DFT results

r²SCAN+D3(BJ) gives a neutral V<sub>Nb</sub> center in Nb1 S6 Se2 W3 (P3m1, trigonal) (48 atoms per supercell, pure elements as reference) a formation energy E<sub>f</sub> of 5.97 eV.

PET-OMat-S (machine-learned potential) predicts that Cu1 Mg3 Y3 Zn2 (P-62m, hexagonal) has a Hill-averaged shear modulus G<sub>H</sub> of 20.95 GPa, an isotropic Young's modulus in the Voigt–Reuss–Hill (VRH) scheme of 55.92 GPa, an elastic stiffness constant C<sub>11</sub> of 80.48 GPa, an elastic stiffness constant C<sub>12</sub> of 37.97 GPa, an elastic stiffness constant C<sub>13</sub> of 51.57 GPa and an elastic stiffness constant C<sub>33</sub> of 63.54 GPa.

PBEsol+DMFT gives Co1 Ge1 Li2 S4 (Pc, monoclinic) a max. long-lived d moment (PM state) of 2.812 μ_B and a largest unscreened (instantaneous) d-shell local moment of 2.854 μ_B.

HSE gives a neutral Cl-on-Tc antisite in TcF2Cl2 (Cmmm) (30-atom cell) a density of electronic states g(E) within roughly 0.4 eV on either side of the Fermi level of 0.463 states/eV per atom.

r²SCAN predicts that Ba1 Pt2 Sb2 (110) (C2/m, monoclinic) (9.5 Å slab) has an average nearest-neighbor distance of 2.759 Å, a film thickness t from the outermost nuclear positions of 7.625 Å and a smallest interatomic separation of 2.589 Å.

r²SCAN predicts that Co1 Cu1 Pt1 (P4mm, tetragonal) has a unit-cell parameter a of 2.699 Å, a c-axis lattice parameter of 10.45 Å, a ρ of 13.85 g/cm^3, an average nearest-neighbor distance of 2.550 Å and a smallest interatomic separation of 2.451 Å.

In the lab, Nd1 Ru2 Si2 (I4/mmm) shows an ordered moment of 3.23 μB (for Nd, amplitude of sine-wave modulation, below 26 K, neutron diffraction). r²SCAN predicts that Nd1 Ru2 Si2 (I4/mmm, tetragonal) (remark: doubtful: the cell isn't fully relaxed) has a density of electronic states g(E) within roughly 0.4 eV on either side of the Fermi level of 0.973 states/eV per atom, a near-E<sub>F</sub> spin polarization of 54.56 % and a maximum spin magnetic moment on a single atom of 3.357 μ_B.

HSE gives the (100) surface of Rh4InSn6 (I-42m) (10.3 Å film) an E<sub>vac</sub> − E<sub>F</sub> of 4.44 eV.

r²SCAN gives a neutral Si vacancy (4-fold site) in YAlSi2 (P-3m1) (32-atom cell, from the pure elements) (remark: doubtful) a formation energy E<sub>f</sub> of 1.64 eV.

MACE-MPA-0 (machine-learned potential) gives Co1 Ir3 La2 (R-3m, rhombohedral) a Hill-averaged shear modulus G<sub>H</sub> of 37.01 GPa, an isotropic Young's modulus in the Voigt–Reuss–Hill (VRH) scheme of 102.8 GPa, a frequency of the highest optical mode at Γ in the computed cell of 188.3 cm⁻¹, an enthalpy of mixing ΔH<sub>mix</sub> from the Fd-3m end members LaIr<sub>2</sub> and LaCo<sub>2</sub> of -24.13 meV per atom, a Poisson's ratio ν<sub>H</sub> in the Hill approximation of 0.389 and a v<sub>L</sub> (polycrystal) of 3.888 km s⁻¹.

HSE gives a neutral Co<sub>B</sub> center in B2 Co8 Ni1 Si4 (I-42m, tetragonal) (30-atom supercell) a density of electronic states g(E) within roughly 0.4 eV on either side of the Fermi level of 0.140 states/eV per atom, a near-E<sub>F</sub> spin polarization of 32.20 %, a cell spin magnetic moment of 19.92 μ_B and a maximum spin magnetic moment on a single atom of 2.137 μ_B.

GGA-PBEsol predicts that a (11-20)-oriented film of Ba1 Pt1 Si1 Sr1 (ca. 11 Å thick, in the ordered crystal's own setting, outermost Ba sites occupied by La) has an average nearest-neighbor distance of 2.755 Å, a thickness d from the bottommost to the topmost atom of 8.763 Å and a substituent–host nearest-neighbor distance in the film of 2.917 Å.

r²SCAN predicts that a Sn<sub>Si</sub> center in Au2 Mg1 Sc1 Si2 (Amm2, orthorhombic) (1 of 8 replaced) has a substitution energy of 0.59 eV.

r²SCAN gives a Si<sub>Al</sub> center (site 5 of 5) in Al5 Ni1 Ti1 (R3m, rhombohedral) (1 of 20 replaced) a unit-cell parameter a of 2.844 Å, a c-axis lattice parameter of 44.97 Å, a ⟨d⟩ from the doped site to its 12 NNs of 2.796 Å and a change in average atomic volume of -0.728 %.

HSE predicts that L12 TiIr3 (Pm-3m) has a theoretical E<sub>gap</sub> of 0.00 eV.

r²SCAN predicts that a N<sub>O</sub> center (next to 4 Mg and 2 Ni) in Mg1 Ni1 O2 (Pmmm, orthorhombic) (1 of 24 replaced) has a theoretical largest spacing between adjacent energy levels near the Fermi level of 1.389 eV and a theoretical ε(lowest unoccupied) − ε(highest occupied) of 0.542 eV.